Simulation summary

Task: estimate the HSE06 fit to orders result for VO2 [Pca21] (transition: Curie).
Answer: mean-field TC from exchange constants fitted to HSE06 energies of magnetic configurations 159 K, Weiss temperature θ from exchange constants fitted to HSE06 spin-configuration energies 159 K, magnon bandwidth from HSE06 energy mapping 141 meV and spin-wave stiffness D from HSE06 energy mapping 151 meV Å²
Experimentally, VO2 (phase not stated) has a Curie-Weiss temperature of -629 K (metallic phase above 340 K, magnetic susceptibility).